{"compound": "reaction NiCp2* → Ni(Cp)* + (Cp)* on Ni/Si-terminated NiSi(111)", "method": "r2SCAN+rVV10//rev-vdW-DF2", "remark": "this method puts whole depositions too far uphill", "energy change of the surface reaction, each species adsorbed on its own [eV]": -2.93}
{"compound": "gas-phase reaction AlH2(NMe2) → AlH + HNMe2", "method": "PBE0-D3(BJ)", "imaginary frequency of the transition state (absolute value) [1/cm]": 1396, "interatomic distance between aluminum and hydrogen in the transition state, for the bond that breaks [Å]": 1.696, "interatomic distance between aluminum and nitrogen in the transition state, for the bond that breaks [Å]": 1.917, "d(N-H) of the forming bond in the transition state [Å]": 1.489}
{"compound": "gas-phase dissociative electron attachment e⁻ + Mo(acac) → Mo⁻ + acac", "system": "acac: acetylacetonato", "method": "ωB97M-V//ωB97X-D3(BJ)", "remark": "not checked against measurements; a ground state's spin is unsure", "reaction threshold energy from thermochemistry at 0 K [eV]": 2.52}
{"compound": "a-SiO₂ slab with 4.1 surface OH per nm²", "system": "reaction O-H* + Hf(OtBu)4 → O-Hf(OtBu)3* + tBuOH (Hf(OtBu)4 = tetrakis(tert-butoxo)hafnium) at a full inhibitor layer of trimethoxy(propyl)silane (bound by Si(nPr)(OMe)3 + H* → SiC5H13O2* + CH4O; 2.8 per nm²), less one molecule per cell,, in-plane cell area 1.45 nm², pressure of the gas 10 Pa", "method": "transition-state theory on HSE06-D3(BJ)//r2SCAN+rVV10", "remark": "not checked against measurements; one patch of a glass that a learned potential made; the slab has a lower form; with estimated vibrations", "decadic logarithm of the reverse reaction rate constant, k in s⁻¹, at 250 °C": 10.8, "log10 of the reactive uptake coefficient at 250 °C": -21.4}
{"compound": "the transition state in the aqueous cleavage of the Sc-O bond of Sc(OH)2(H2O)-OSc(OH)2(H2O) (a cluster model of Sc2O3) by water", "system": "3 further explicit waters, in pure water, hydrolysis; at this point: Sc-O breaks", "method": "B3LYP-D4/C-PCM", "Sc–O(leaving group) distance [Å]": 2.986, "unsigned wavenumber of the imaginary mode [1/cm]": 109}
{"compound": "adsorbate-free Mo (110) facet", "system": "surface Mo atom (bonded to 10 Mo, and to Si of the adsorbate; 0.1 Å above the adsorbate-free surface's top heavy atom) beside the adsorbed product of the step SiH2* → SiH* + H* (earlier: SiH4 dissociates at its bond to H, then the fragment gives H to the face), at a coverage of 0.89/nm²", "method": "r2SCAN+rVV10", "remark": "the product may have lower forms", "min. Mo-Mo bond distance [Å]": 2.71, "maximum Mo–Mo bond length [Å]": 3.16, "substrate–adsorbate bond distance d(Mo–Si) [Å]": 2.88}
{"compound": "gas-phase dissociative ionization e⁻ + GeCl(NMe2)2 → Ge(NMe2)2 + Cl⁺ + 2 e⁻", "method": "B2GP-PLYP-D3(BJ)//ωB97X-D3(BJ)", "remark": "not checked against measurements", "reaction threshold energy from thermochemistry at 0 K [eV]": 15.08}
{"compound": "F_O in amorphous In-Ga oxide (In:Ga = 1:1)", "system": "O site originally coordinated by Ga (1.84 Å) and two In (2.02 and 2.21 Å)", "method": "DFT-r2SCAN", "remark": "a learned potential made the glass; not checked against measurements; one site in one model; in a larger cell the conduction band may take its electrons", "transition level ε(+/−) measured down from the CBM [eV]": -0.79}
{"compound": "amorphous In-Ga oxide (In:Ga = 3:1)", "system": "O atom (neighbours Ga at 1.86 Å (which has 5 O), In at 2.07 Å (5 O), In at 2.17 Å (6 O)), defect-free, quenched sample 4, 1 eV broadening, energy scale calibrated to ZnO's measured peak", "method": "r2SCAN with half a core hole", "remark": "such values missed their lab check; a learned potential made the glass", "photon energy at which the O K-edge absorption cross section first reaches 0.25 Mb [eV]": 531.51, "O K-edge XAS intensity-weighted average energy (IWAE, 528–548 eV) [eV]": 538.98, "O K-edge XAS peak position (1st of 3 peaks) [eV]": 535.5, "O K-edge NEXAFS peak energy (2nd peak out of 3) [eV]": 538.0, "O K-edge absorption peak energy (3rd of 3 peaks) [eV]": 541.5}
{"compound": "isolated neutral Mn–Zr atom pair", "system": "most stable electronic state found, E = 0 for the dissociated atoms", "method": "scalar-relativistic LDA", "remark": "not checked against measurements", "interaction energy ΔE_int at 0.25 Å [eV]": 10218.3, "interaction energy ΔE_int at 0.3 Å [eV]": 6762.4, "interaction energy ΔE_int at 0.35 Å [eV]": 4489.3, "interaction energy ΔE_int at 0.4 Å [eV]": 3109.5, "interaction energy ΔE_int at 0.45 Å [eV]": 2230.7, "interaction energy ΔE_int at 0.5 Å [eV]": 1630.8}
{"compound": "bare (0001) face of ruthenium", "system": "(ethylcyclopentadienyl)(pyrrolyl)ruthenium adsorbed on a full inhibitor layer of acetic acid (bound by AcOH → C2H3O2* + ½ H2; 7.6 per nm²), in-plane cell area 1.57 nm², pressure of the gas 10 Pa", "method": "transition-state theory on r2SCAN+rVV10", "remark": "not checked against measurements; with estimated vibrations", "log10 of the equilibrium fractional coverage by the intact molecule at 250 °C, ignoring reactions": -9.6}
{"compound": "H-passivated Si(110) (one H per top-layer Si)", "system": "recoil ejection of SiH from the surface, kick 25° from the outward normal at a random open azimuth to the group SiH as a whole, which has 3 Si-Si bonds to the surface and whose Si lies 1.22 Å below the highest atom, 1.25 nm² cell at 0 K, one trajectory after a recoil of 11.61 eV", "method": "r2SCAN molecular dynamics", "magnetic moment summed over the atomic spheres of the SiH at 7.28 fs [μ_B]": 0.00, "magnetic moment summed over the atomic spheres of the SiH at 13.63 fs [μ_B]": 0.00, "magnetic moment summed over the atomic spheres of the SiH at 21.46 fs [μ_B]": 0.22, "magnetic moment summed over the atomic spheres of the SiH at 30.11 fs [μ_B]": 0.44, "magnetic moment summed over the atomic spheres of the SiH at 40.53 fs [μ_B]": 0.05, "magnetic moment summed over the atomic spheres of the SiH at 53.05 fs [μ_B]": 0.03}
{"compound": "an isolated pair of neutral Rh and Bi atoms", "system": "lowest electronic state found", "method": "scalar-relativistic r2SCAN", "energy separation of the two lowest-lying electronic configurations found at an internuclear distance of 1.2 Å [eV]": 0.42, "energy separation of the two lowest-lying electronic configurations found at an internuclear distance of 1.3 Å [eV]": 0.94, "energy separation of the two lowest-lying electronic configurations found at an internuclear distance of 1.4 Å [eV]": 0.08, "energy separation of the two lowest-lying electronic configurations found at an internuclear distance of 1.5 Å [eV]": 0.20, "energy separation of the two lowest-lying electronic configurations found at an internuclear distance of 1.6 Å [eV]": 0.27, "energy separation of the two lowest-lying electronic configurations found at an internuclear distance of 1.8 Å [eV]": 0.56}
{"compound": "SiCl bound to the Si-terminated (210) face of TiSi (unit cell with b < c < a)", "method": "rev-vdW-DF2", "q_Bader(ads) [e]": -0.45, "work function shift on adsorption at 1 adsorbate per 0.97 nm² [eV]": 0.13, "highest harmonic vibrational frequency of the adsorbate [1/cm]": 334}
{"compound": "a free-standing (001) film of 6 cation layers cut from polar orthorhombic (Pca21) Hf0.5Zr0.5O2", "system": "polar axis c, Hf and Zr in alternate planes, with 2 × (O replaced by NH) on each face per 26 Å² cell, faces named by its polarization as cut", "method": "PBEsol on r2SCAN+rVV10 geometries", "remark": "not checked against measurements", "total energy of the corresponding bulk phase relative to the bulk m-phase (P21/c) [meV per cation]": 55.8}
{"compound": "the gas-phase reaction W(CO)5(CNMe) → W(CO)4(CNMe) + CO", "system": "CNMe: methyl isocyanide", "method": "PBE0-D3(BJ)", "interatomic distance from tungsten to the carbon atom of the leaving ligand in the reactant [Å]": 2.041, "total Wiberg-Mayer bond order to the dissociating ligand": 0.84, "relaxed force constant (1/compliance constant) of the scissile bond [N/m]": 247, "Bader charge of the leaving ligand in the reactant [e]": -0.29, "ΔE_elec for dissociation into unrelaxed fragments [kJ/mol]": 224}
{"compound": "CHF3 adsorbed on bare Co(0001)", "system": "coverage 1.19 per nm², intact", "method": "r2SCAN+rVV10", "deformation energy of the surface [eV]": 0.00, "deformation energy of the adsorbate [eV]": 0.00, "adsorbate-surface interaction energy relative to the deformed fragments [eV]": -0.24, "non-local dispersion part of the adsorption energy [eV]": -0.17, "change in zero-point energy upon adsorption [eV]": 0.01, "highest harmonic wavenumber of the adsorbate [1/cm]": 3074}
{"compound": "La in place of Hf at the 180° domain wall on (010) in polar orthorhombic (Pca21) HfO2", "system": "with the tetragonal pattern reversed and the polar layers in register, which is locally Pbca, charge -1, defect at (0, 0, 0) of the non-polar parent's cell, one defect per 106 Å² of wall", "method": "HSE06 on r2SCAN+rVV10 geometries", "remark": "not checked against measurements; uncorrected for its images' field, which can attract the wall", "binding energy between defect and domain wall, Eb > 0 for attraction [eV]": 0.082, "magnitude of the defect energy difference between the two domains [eV]": 0.002}
{"compound": "Al(CH₃)₃Cl(a) → Al(CH₃)₃(a) + Cl(a) on the Al-terminated (110) face of Al₃Ti", "method": "rev-vdW-DF2", "remark": "this method puts whole depositions too far uphill", "energy change of the surface reaction, each species adsorbed on its own [eV]": -0.26}
{"compound": "monoclinic HfO2", "space_group": "P21/c", "system": "B on Hf's site, charge -1, C1 symmetry, local vibrational mode: the 2nd highest of 3", "method": "DFT-r2SCAN", "remark": "its lab check passed, but had no case like this", "Δω_harm (¹¹B→¹⁰B at defect B) [1/cm]": 37.9}
{"compound": "otherwise H-covered Ge(001)-2×1", "system": "reaction SiH4(g) → SiH3* + H* (dissociative adsorption) at the two atoms of one dimer (bare Ge and bare Ge), 2.56 nm² cell", "method": "RPBE//r2SCAN+rVV10", "remark": "not checked against measurements", "adsorption energy before reaction, E(adsorbed) − E(separated) [eV]": 0.20, "reaction energy relative to the separated reactants [eV]": -0.98}
{"compound": "INT2 for aqueous H₃PO₄-assisted Si–N hydrolysis of the Si3N4 model cluster Si(OH)₃-NHSiH₃", "system": "3 further explicit waters, etchant at 1 mol/L, associative path; at this point: adduct", "method": "ωB97M-V/SMD//B3LYP-D4", "WBI(Si–N_leaving)": 0.40, "IAO atomic charge at the Si centre [e]": 1.85, "IAO charge q(N) of the leaving atom [e]": -0.93}
{"compound": "amorphous In-Ga-Zn oxide (In:Ga:Zn = 2:1:1)", "system": "O atom (neighbours Zn at 1.99 Å (which has 4 O), In at 2.08 Å (5 O), In at 2.08 Å (5 O); 2.75 Å from the defect) at an O vacancy (charge 0; the missing O was bonded to 1 In and 2 Ga; nearest metals Ga at 1.6 Å, Ga at 1.6 Å, In at 2.1 Å, Zn at 3.2 Å and In at 3.2 Å), 1 eV broadening, energy scale calibrated to ZnO's measured peak", "method": "r2SCAN with a full core hole", "remark": "not checked against measurements; a learned potential made the glass", "O K-edge XAS peak cross-section (1st of 3 peaks) [Mb]": 0.70, "cross section at the 2nd of 3 maxima in the O K-edge NEXAFS [Mb]": 0.99, "photoabsorption cross-section σ at the 3rd of 3 O K-edge peaks [Mb]": 0.82}
{"compound": "gaseous ZnMe(GeH3)", "system": "name: (germyl)(methyl)zinc", "method": "ωB97M-V//ωB97X-D3(BJ)", "energy change of the cation on relaxation from the neutral geometry [eV]": -0.51}